First-principles data

Q: What does vdW-DF2 give for the V_As (q = 0) defect (site 1 of 4) in InGa6As4Sb3 (P1) (28-atom cell, from the pure elements) (remark: doubtful: it includes the strain energy of another functional's geometry)?
A: The defect formation energy is 1.44 eV.

Q: What does DFT-r2SCAN give for the V_Ga (q = 0) defect (site 5 of 5) in InGa5AlSb7 (Cm) (42-atom cell, from the pure elements) (remark: doubtful)?
A: The defect formation energy is 2.52 eV.

Task: estimate the PET-OMat-S (machine-learned potential) result for the Ta_Cu (q = 0) defect in Ta3Cu (Pm-3n) (32-atom cell, Ta-rich).
Answer: defect formation energy 0.30 eV

Task: estimate the r²SCAN+D3(BJ) result for the Al_As (q = 0) defect in InAl4AsSb4 (R3m) (70-atom cell, from the pure elements) (remark: doubtful: it includes the strain energy of another functional's geometry).
Answer: defect formation energy 2.77 eV

Q: What does DFT-r2SCAN give for the Ni_Co (q = 0) defect in FeCoPtNi (I-4m2) (32-atom cell, from the pure elements)?
A: The defect formation energy is -0.09 eV.

Q: What does DFT-HSE06 give for the V_O (q = 0) defect (next to 2 Hf) in SrSnHf2O6 (R3) (30-atom cell, from the pure elements)?
A: The defect formation energy is 6.41 eV.

Q: What does PET-OMAD-S (machine-learned potential) give for the P_Pt (q = 0) defect in BaPt2P2 (I4/mmm) (25-atom cell, from the pure elements)?
A: The defect formation energy is 0.46 eV.

Task: estimate the SCAN result for a neutral H interstitial in Sr2SnSb2 (P4/mbm) (30-atom cell, from the pure elements) (remark: doubtful: it includes the strain energy of another functional's geometry).
Answer: defect formation energy 0.18 eV

Q: What does DFT-r2SCAN give for the Se_Sn (q = 0) defect (next to 4 Se and 2 Te) in Sn2Ge3Se4Te (Cm) (30-atom cell, from the pure elements) (remark: doubtful: it includes the strain energy of another functional's geometry)?
A: The defect formation energy is 1.47 eV.

Q: What does DFT-HSE06 give for a neutral Zn vacancy in CdZnGeO4 (Cmcm) (28-atom cell, from the pure elements)?
A: The defect formation energy is 6.74 eV.

Q: What does DFT-r2SCAN give for the Ga_i (q = 0) defect in Ti3GaC (Cmmm) (30-atom cell, from the pure elements)?
A: The defect formation energy is 1.29 eV.

Task: estimate the MACE-MPA-0 (machine-learned potential) result for the V_Al (q = 0) defect (next to 6 Al, 2 Nb and 4 Ti) in Ti3Nb3Al10 (Cmmm) (32-atom cell, from the pure elements).
Answer: defect formation energy 2.21 eV

Q: What does BEEF-vdW give for the Mo_Ta (q = 0) defect in TaMoCo4Pt2 (Amm2) (32-atom cell, from the pure elements) (remark: doubtful: it includes the strain energy of another functional's geometry)?
A: The defect formation energy is 1.11 eV.

Q: What does DFT-r2SCAN give for the Vac_Cl (q = 0) defect in KVCl6 (F-43m) (32-atom cell, from the pure elements)?
A: The defect formation energy is 0.33 eV.

Task: estimate the DFT-r2SCAN result for the Au_Y (q = 0) defect in YAu6Al (C2/m) (32-atom cell, from the pure elements).
Answer: defect formation energy 3.10 eV

Q: What does r²SCAN+rVV10 give for a neutral Ge vacancy (site 1 of 2) in HfTiGe2O8 (Cm) (36-atom cell, from the pure elements)?
A: The defect formation energy is 11.39 eV.

Task: estimate the r²SCAN-L result for the Tl_Fr (q = 0) defect in Fr2NaTlCl6 (Fm-3m) (40-atom cell, from the pure elements) (remark: doubtful: it includes the strain energy of another functional's geometry).
Answer: defect formation energy 2.34 eV

Q: What does DFT-r2SCAN give for the V_Ca (q = 0) defect in CaTiNbIr2 (I-4m2) (25-atom cell, from the pure elements)?
A: The defect formation energy is 3.64 eV.

Q: What does mBEEF give for the V_As (q = 0) defect (site 1 of 3) in Ta2Nb4As3P3 (Imm2) (48-atom cell, from the pure elements) (remark: doubtful: it includes the strain energy of another functional's geometry)?
A: The defect formation energy is 4.13 eV.

Q: What does DFT-HSE06 give for a neutral O vacancy in RbH4VO2F4 (C2/c) (24-atom cell, from the pure elements) (remark: doubtful: it includes the strain energy of another functional's geometry)?
A: The defect formation energy is 3.94 eV.

Task: estimate the DFT-PBEsol result for the V_Al (q = 0) defect in CdAl2Te4 (P-42m) (28-atom cell, from the pure elements).
Answer: defect formation energy 2.51 eV

Task: estimate the OFR2 result for a neutral vanadium-on-Co antisite in half-Heusler VCoGe (24-atom cell, from the pure elements) (remark: doubtful: it includes the strain energy of another functional's geometry).
Answer: defect formation energy 3.63 eV

Q: What does DFT-PBEsol give for the O_i (q = 0) defect in Pt2Pd9Ag (P4/mmm) (24-atom cell, from the pure elements)?
A: The defect formation energy is 1.26 eV.

Task: estimate the DFT-r2SCAN result for the Mg_Rh (q = 0) defect in Mg2RhAl3 (P6_3/mmc) (36-atom cell, from the pure elements).
Answer: defect formation energy 3.01 eV